Calculated properties

compound & symmetry & system & theory & remark & result \\
\hline
Si2N2O in the amorphous state & - & one Ar atom, at one cell's lowest site, centred 2.65 Å from the nearest atom of the undisturbed glass, closest contact Ar to N 2.79 Å & r2SCAN+rVV10 & not checked against measurements; a learned potential made the glass; bonds of the glass change; counted from a lower form of the glass & solution energy (relative to the free gas, negative if bound) 0.27 eV; E_sol(with ZPE) − E_sol(without ZPE) 0.03 eV \\
polar orthorhombic (Pca21) ZrO2 with Gd on 6.25% of the cation sites and Nb on 6.25% of the cation sites & - & stress-free, one quasi-random Zr28Gd2Nb2O64 cell, uniform polarization reversal through the tetragonal structure & DFT (PBEsol) & the same calculation in r2SCAN+rVV10 missed its lab check; real films switch at far lower fields & intrinsic switching field from the maximum slope of the energy path, forward 8.6 MV/cm; intrinsic Ec from the steepest slope of the path (backward) 9.0 MV/cm \\
zinc-blende GaAs & F-43m, No. 216 & P interstitial migration, path: the lowest for long-range travel, charge -1 & DFT (r2SCAN) & this method missed its lab check & energy barrier to migration with the cell volume changed hydrostatically by -1.5% 0.875 eV; energy barrier to migration with the cell volume changed hydrostatically by +1.5% 0.859 eV; diffusion barrier with -2% equibiaxial strain applied in the (001) plane (most favourable orientation) 0.977 eV; lowest migration barrier over all orientations with uniaxial stress along [110] giving -1% strain 0.833 eV; lowest migration barrier over all orientations with uniaxial stress along [110] giving +1% strain 0.869 eV \\
amorphous In-Ga-Zn-O (In:Ga:Zn = 3:1:2) & - & O atom (bonded to 2 In, 1 Ga and 1 Zn; 3.84 Å from the defect) at an O vacancy (charge +2; the missing O was bonded to 3 In and 1 Ga; nearest metals Ga at 2.2 Å, In at 2.3 Å, In at 2.4 Å, In at 2.5 Å and Zn at 3.2 Å) & HSE06 on r2SCAN geometries & such values missed their lab check; a learned potential made the glass & ¹⁷O quadrupole coupling constant (C_Q) -2.19 MHz \\
clean TiN(100) & - & reaction [C2F3O2]* + Ru(EtCp)2 → EtCp* + [C2F3O2]Ru(EtCp)* (Ru(EtCp)2 = bis(ethylcyclopentadienyl)ruthenium) at a full inhibitor layer of CF3COOH (bound by CF3COOH → C2O2F3* + ½ H2; 5.6 per nm²), less one molecule per cell,, 1.78 nm² cell & optB88-vdW//r2SCAN+rVV10 & not checked against measurements; a lower path may exist; from a constrained structure, not a true saddle & transition-state energy referenced to the reactants at infinite separation 4.35 eV; activation barrier relative to the adsorbed state 5.24 eV \\
rock-salt ScP & Fm-3m & - & r2SCAN+rVV10//rev-vdW-DF2 & not checked against measurements; counts from a magnetic state of an element, which rev-vdW-DF2 finds nonmagnetic & free energy of formation from the elements (solid Sc + black phosphorus) at 200 °C, harmonic approximation -1.693 eV/atom; free energy of formation from the elements (solid Sc + black phosphorus) at 300 °C, harmonic approximation -1.688 eV/atom; free energy of formation from the elements (solid Sc + black phosphorus) at 400 °C, harmonic approximation -1.682 eV/atom \\
HfZrO4 & Pc & Si on Hf's site next to interstitial H, polar orthorhombic phase, Hf and Zr in alternate (001) planes, charge -1, C1 symmetry, local vibrational mode: the highest of 6, mainly a stretch of Si-H & DFT (r2SCAN) & - & H→D isotope shift of the defect's harmonic vibrational frequency -765.9 cm-1; ν(H)/ν(D) (harmonic, H → D at the defect) 1.391; harmonic vibrational frequency shift on substituting ³⁰Si for the defect's ²⁸Si -2.9 cm-1 \\
isolated neutral Rb–Tl diatomic system & - & lowest electronic state found, classical scattering by the repulsive part of the potential, by centre-of-mass energy & scalar-relativistic r2SCAN & not checked against measurements & momentum-transfer cross section at 100 eV 5.58 Å²; momentum-transfer cross section at 300 eV 3.51 Å²; momentum-transfer cross section at 1000 eV 2.00 Å²; momentum-transfer cross section at 3000 eV 1.09 Å² \\